First-principles data

Compound; Space group; Case; Functional; Remark; Result
wurtzite GaN; P63mc; Os on Ga's site, charge 0, spin 1/2, about Cs symmetry, nucleus: N with 3 Ga at 1.93 to 1.96 Å and 1 Os at 1.98 Å, 1.98 Å from the atom with the most spin; DFT-HSE06; -; "isotropic part of the nitrogen-14 hyperfine tensor 2.10 MHz; ¹⁴N dipolar HFCC A_dip (A∥ = A_iso + 2A_dip) 3.60 MHz; ¹⁴N NQCC -0.83 MHz; η_EFG 0.79; atomic spin population (Voronoi partitioning) 0.052 electrons; integrated s spin density inside the atomic PAW sphere 0.001 electrons"
beta-Si3N4; P63/m; Hf on Si's site next to interstitial O, charge -1, spin 1/2, about C1 symmetry, nucleus: N with 2 Si at 1.68 to 1.69 Å and 1 Hf at 2.02 Å, 2.63 Å from the atom with the most spin; PBEsol on HSE06 geometries; this charge is never the stable one; "isotropic part of the nitrogen-14 hyperfine tensor 0.81 MHz; ¹⁴N dipolar HFCC A_dip (A∥ = A_iso + 2A_dip) 0.86 MHz; ¹⁴N NQCC 1.61 MHz; atomic spin population (Voronoi partitioning) 0.012 electrons"
boron nitride; F-43m, No. 216; N on the B site (N_B), charge +1, spin 1/2, about C3v symmetry, nucleus: N with 3 N at 1.46 Å, part of the defect, 2.03 Å from the atom with the most spin; r2SCAN on HSE06 geometries; in a test radical the isotropic part was over 25% off the all-electron value; "isotropic part of the nitrogen-14 hyperfine tensor 133 MHz; ¹⁴N dipolar HFCC A_dip (A∥ = A_iso + 2A_dip) 19.6 MHz"
wurtzite aluminum nitride; P63mc, No. 186; Y–H defect pair (Y_Al–H_i), charge 0, spin 1/2, about Cs symmetry, nucleus: N with 3 Al at 1.87 Å and 1 Y at 2.22 Å, 2.28 Å from the atom with the most spin; r2SCAN on HSE06 geometries; "this charge is never the stable one; in a test radical the isotropic part was over 25% off the all-electron value"; "isotropic part of the nitrogen-14 hyperfine tensor 6.70 MHz; ¹⁴N dipolar HFCC A_dip (A∥ = A_iso + 2A_dip) 2.44 MHz"
monoclinic hafnium oxide; -; N–Nb defect pair (N_O–Nb_Hf), charge -1, spin 1/2, on the O site with 4 Hf at a mean 2.20 Å, about C1 symmetry, nucleus: N with 1 Nb at 2.12 Å and 3 Hf at 2.12 to 2.17 Å, part of the defect, 2.12 Å from the atom with the most spin; r2SCAN on HSE06 geometries; in a test radical the isotropic part was over 25% off the all-electron value; "isotropic part of the nitrogen-14 hyperfine tensor -0.65 MHz; ¹⁴N dipolar HFCC A_dip (A∥ = A_iso + 2A_dip) 1.34 MHz"
HfZrO4; Pc; F on O's site next to N on O's site, polar orthorhombic phase, Hf and Zr in alternate (001) planes, charge -1, spin 1/2, on the O site with 1 Hf and 2 Zr at a mean 2.11 Å and the O site with 2 Hf and 2 Zr at a mean 2.19 Å, about C1 symmetry, nucleus: N with 2 Zr at 2.09 to 2.21 Å and 2 Hf at 2.11 to 2.17 Å, part of the defect, 4.65 Å from the atom with the most spin; r2SCAN on HSE06 geometries; in a test radical the isotropic part was over 25% off the all-electron value; "isotropic part of the nitrogen-14 hyperfine tensor -0.04 MHz; ¹⁴N dipolar HFCC A_dip (A∥ = A_iso + 2A_dip) 0.03 MHz"
Si2N2O; Cmc21; N on O's site next to O on N's site, charge +1, spin 1/2, about C1 symmetry, nucleus: N with 3 Si at 1.72 Å, 2.68 Å from the atom with the most spin; PBEsol on HSE06 geometries; -; "isotropic part of the nitrogen-14 hyperfine tensor 7.19 MHz; ¹⁴N dipolar HFCC A_dip (A∥ = A_iso + 2A_dip) 4.64 MHz; ¹⁴N NQCC -1.48 MHz; atomic spin population (Voronoi partitioning) 0.089 electrons"